{"formula": "tetragonal KRuF2Cl2", "sg": "P4/mmm", "xc": "PBEsol", "magnetic moment [μB/atom]": 0.18}
{"formula": "tetragonal BeHgSn2As4", "sg": "I-4", "xc": "r²SCAN", "volume [Å³/atom]": 25.2}
{"formula": "tetragonal Ca5Bi2O2", "sg": "P4/mmm", "case": "+3.6% biaxial strain in the (001) plane", "xc": "GW (G₀W₀@HSE06)", "calculated smallest direct gap [eV]": 2.293, "median energy of the optical transitions [eV]": 5.195}
{"formula": "KCN", "sg": "Cc", "case": "at 0.5 GPa", "xc": "r²SCAN", "median energy of the optical transitions [eV]": 10.56}
{"formula": "Hf2TaZrS8", "sg": "P3m1", "xc": "rVV10", "bulk modulus [GPa]": 41}
{"formula": "tetragonal Pb4HgS4Te", "sg": "I4/m", "xc": "revTPSS", "density of states within about 0.2 eV of the Fermi level [states/eV per atom]": 0.148}
{"formula": "Hf4SnS9Se", "sg": "P3m1", "case": "at 2 GPa", "xc": "HSE06+D3", "electron effective mass [m_e]": 0.52}
{"formula": "tetragonal Ta3WFe2", "sg": "P4/mmm", "xc": "r²SCAN", "density of states within about 0.2 eV of the Fermi level [states/eV per atom]": 0.671, "spin polarisation near the Fermi level [%]": 20.00, "largest spin moment on one atom [μB]": 1.678}
{"formula": "ZrCo2Sb", "sg": "P63/mmc", "xc": "PET-OMat-S (machine-learned potential)", "shear modulus (Hill average) [GPa]": 64.20, "Young's modulus (Hill average) [GPa]": 169.6, "elastic constant C11 [GPa]": 262.8, "elastic constant C12 [GPa]": 130.7, "elastic constant C13 [GPa]": 110.7, "elastic constant C33 [GPa]": 206.7}
{"formula": "orthorhombic Ga2AlPAs2", "sg": "Imm2", "xc": "HSEsol", "remark": "doubtful", "electron effective mass [m_e]": 0.34}
{"formula": "monoclinic C4H12Cl2PtS2", "sg": "P21/c", "case": "at 0.5 GPa", "xc": "SCAN", "remark": "doubtful", "hole mass (harmonic mean over directions) [m_e]": 9.077}
{"formula": "LaCuPb", "sg": "P63mc", "case": "-0.75% biaxial strain in the (10-10) plane", "xc": "HSE06", "volume [Å³/atom]": 25.3}